DFT results

Rh deposition on an Rh(111) substrate by thermal ALD with sequential exposures to Rh(CH$_2$CHCH$_2$)$_3$ and then H$_2$O, doses: 10 Pa for 2 s then 100 Pa for 10 s, with 5 s purges
functional: a mean-field microkinetic model on r2SCAN+rVV10//rev-vdW-DF2 (worse than guessing on published processes)
remark: this model missed its lab check; the model has no sink for the precursor's carbon, so any that stays limits growth; the slab's lower magnetic state isn't used; no growth of Rh, with solid C favoured; that may be false, as this functional puts deposition too far uphill
net GPC (Rh, 100 °C): 0.00 atoms/nm²
net GPC (Rh, 200 °C): 0.00 atoms/nm²